Computed values

r²SCAN-D4//ωB97X-D3(BJ) predicts that the gas-phase reaction Hf(CH3O)(MeCp)2(CH3) + Si(O)(OSiH3)2 → Hf(OSi(OSiH3)2(cyclo[C(CH3)CHCHCHCH]))(CH3O)(MeCp)(CH3) (second reactant: a molecular model of a silanone, which is an Si=O; surface modeled: silica) (remark: not checked against measurements) has a ΔHr(T = 298 K) of -240.9 kJ/mol.

LAK on r²SCAN geometries predicts that a Ga atom (neighbours O at 1.88, 1.90, 1.97 and 2.01 Å; H at 1.65 Å; nearest metal Ga at 2.94 Å; 1.65 Å from the defect) at an O vacancy holding one H (charge +1; as H on metal; the missing O was bonded to 2 Ga and 1 Zn; nearest metals Zn at 1.7 Å, Ga at 1.8 Å, Ga at 3.1 Å, Ga at 3.3 Å and Ga at 3.3 Å) in a-GaZnO (Ga:Zn = 2:1) (remark: such values missed their lab check; a learned potential made the glass) has a NQCC C_Q for Ga-71 of -10.3 MHz and a quadrupolar asymmetry parameter ηQ of 0.54.

HSE06 predicts that cadmium at the silicon position in 4H-SiC (space group P6₃mc) (4H polytype, charge -1, spin 1/2, on the hexagonal site of Si, about C1 symmetry, nucleus: C with 3 Si at 1.84 to 1.85 Å and 1 Cd at 2.22 Å, with the most spin) has an isotropic ¹³C hyperfine coupling constant of 42.4 MHz, an anisotropic ¹³C HFC A_aniso (A∥ = A_iso + 2A_aniso) of 43.0 MHz, an atomic spin population (Voronoi partitioning) of 0.449 electrons, a PAW-sphere s spin population of the atom of 0.014 electrons and a site-projected net spin of p character (PAW sphere) of 0.243 electrons.

HSE06 gives Sn on P's site in zinc-blende GaP (space group F-43m) (charge 0, spin 1/2, about C1 symmetry, nucleus: P with 4 Ga at 2.34 to 2.37 Å, 3.91 Å from the atom with the most spin) (remark: the isotropic part lacks core polarization) an eigenvalue of A(³¹P) closest to zero of 19.5 MHz, an intermediate-magnitude principal value of the ³¹P hyperfine tensor of 21.9 MHz and a strongest principal phosphorus-31 hyperfine coupling of 88.2 MHz.